Calculated properties

According to r2SCAN+D3(BJ), Pd replacing Au (next to 2 Ag and 10 Au) in AgAu7 (Fm-3m) (1 in 28) (remark: doubtful: it includes the strain energy of another functional's geometry) has a substitution energy of -0.33 eV.
According to MACE-MPA-0 (machine-learned potential), Sc replacing Th in BaThBr6 (Pmma) (1 in 4) (remark: doubtful: it includes the strain energy of another functional's geometry) has a substitution energy of 2.72 eV.
According to PBE+rVV10L, Sn substituting for Ga (site 2 of 2) in GaAlN2 (P3m1) (1 in 8) (remark: doubtful: it includes the strain energy of another functional's geometry) has a substitution energy of 3.24 eV.
At the rev-vdW-DF2 level, In replacing Mo (site 1 of 4) in Mo4SSeTe6 (Pm) (1 in 8) (remark: doubtful) shows a substitution energy of 2.55 eV.
At the LAK level, Si substituting for As (site 2 of 4) in In5AlP2As4 (Pm) (1 in 8) (remark: doubtful: it includes the strain energy of another functional's geometry) shows a substitution energy of 1.93 eV.
According to r2SCAN, Br replacing S in rhombohedral dichromium trisulfide (1 in 18) has a substitution energy of 0.38 eV.
According to rev-vdW-DF2, S substituting for N (next to 3 Mo and 3 Nb) in NbMo3C2N2 (P3m1) (under +1.2% of biaxial strain in the (0001) plane, 1 in 8) (remark: doubtful: it includes the strain energy of another functional's geometry) has a substitution energy of 1.68 eV.
At the r2SCAN level, Cl replacing C in Hf2ZrCN2 (P3m1) (1 in 4) (remark: doubtful: it includes the strain energy of another functional's geometry) shows a substitution energy of 2.81 eV.
According to PET-OMAD-S (machine-learned potential), B replacing C in niobium(IV) carbide (I4/mmm) (under +1.6% of biaxial strain in the (001) plane, 1 in 16) has a substitution energy of -0.02 eV.
At the PBE level, Cu replacing Al in Al3Ir (P6_3/mmc) (1 in 36) shows a substitution energy of -0.41 eV.
According to SCAN, Cl replacing Br in RbSn2AsBr2 (P-6m2) (1 in 8) (remark: doubtful: it includes the strain energy of another functional's geometry) has a substitution energy of -0.29 eV.
According to PET-MAD-S 1.6+D3(BJ) (machine-learned potential), Ti replacing Sc (site 1 of 2) in Sc3AlN4 (R-3m) (1 in 12) has a substitution energy of 0.49 eV.